Computed values

formula; space group; case; functional; remark; result
CdZnGa4O8; F-43m; -; vdW-DF-cx; -; formation energy from the elements -1.87 eV per atom
ScPb2VO6; #38; -; LAK; doubtful: it includes the strain energy of another functional's geometry; formation energy from the elements -2.49 eV per atom
KNaH2; P4/mmm; +1.5% shear strain between [110] and [001]; BLYP+D3(BJ); without LO-TO splitting; highest Γ-point phonon frequency 915 1/cm
SiGe; Cm; +0.8% biaxial strain in the (010) plane; DFT (r2SCAN); -; "strain energy Es 1.674 meV atom⁻¹; average in-plane stress (σxx + σyy)/2 (tensile > 0) 1.575 GPa"
MoSSe; -; sheet, +2% biaxial strain in its plane; SevenNet-0 (machine-learned potential); -; "strain energy Es 10.40 meV atom⁻¹; average in-plane stress (tensile positive) 2.599 N/m"
W5Nb; #65; -; PET-OMat-S (machine-learned potential); -; formation energy from the elements -0.02 eV per atom
ordered Cd0.75Zn0.25S0.75Se0.25; #160; -; DFT (PBE); without LO-TO splitting; highest Γ-point phonon frequency 271 1/cm
Co3Pd3In2Bi2; Pmm2; -; DFT (PBEsol); -; cell volume per atom 17.7 Å³/atom
cesium thallium trichloride; #225; uniaxial strain ∥ [111]: -2%; DFT (r2SCAN); -; effective mass of electrons 0.31 mₑ
NiSb2Te4; -; sheet; DFT (PBE); -; work function 4.25 eV
ordered SnS0.75Se1.25; #8; Cm atomic arrangement with 33% mixed pairs; PBE+D3(BJ); -; formation energy from the elements -0.43 eV per atom
PbSi3Ge4; #156; (0001) in-plane biaxial strain of -4.5%; MACE-MPA-0 (machine-learned potential); -; cell volume per atom 22.9 Å³/atom
antiperovskite lithium oxychloride; -; (111)-plane biaxial strain: +2.25%, cell clamped out of plane; DFT (PBEsol); without LO-TO splitting; highest Γ-point phonon frequency 521 1/cm
GaB2N2Sb; Cm; -; DFT (PBEsol); -; "mass density 4.486 g/cc; average nearest-neighbor distance 1.681 Å; a 8.787 Å; b 2.600 Å; cell length c 8.215 Å; lattice parameter β (conventional cell) 108.0 °"
TaLuS2; #187; -; DFT (PBE); without LO-TO splitting; highest Γ-point phonon frequency 397 1/cm
CsKGe2Br6; Pm; -3% uniaxial strain along [100]; r2SCAN+D3(BJ); doubtful; mh* (harmonic average over directions) 2.064 mₑ
MoVB2; #109; -; DFT (PBE); -; cell volume per atom 9.8 Å³/atom
TlGeI3; #160; same cell size and shape as CsGeI3; GW (G0W0 from PBE); -; calculated lowest direct band-gap energy E_dir 1.311 eV
NbW; Pm-3m; -; DFT (LDA); -; bulk modulus B 265 GPa
TaW3Si8; #139; -; DFT (PBEsol); doubtful: it includes the strain energy of another functional's geometry; formation energy from the elements -0.46 eV per atom
Sr6Ru2ZnO12; #12; -; DFT (PBE); -; "shortest Ru–neighbor distance in the first coordination shell 1.901 Å; distance from Ru to its farthest first-shell neighbor 2.063 Å"
GaAl6P7; R3m; -; GFN1-xTB (tight binding); -; "arithmetic mean of the Voigt and Reuss shear moduli 37.96 GPa; E_Hill 96.08 GPa; C11 126.0 GPa; C12 43.34 GPa; C13 35.33 GPa; C33 134.7 GPa"
Ti3Ta3Ru4Cu2; #164; (0001) in-plane biaxial strain of +2.4%; DFT (PBE); doubtful: the average over energy may be far from the value at the Fermi level itself, and can even change the other way; electronic DOS in a window of about ±0.4 eV centered on the Fermi energy 0.666 states/eV per atom
Ga3PAs2; #44; same cell size and shape as In3PAs2; DFT (PBEsol); -; frequency of the lowest Γ-point optical mode (negative values denote imaginary frequencies) 80.79 1/cm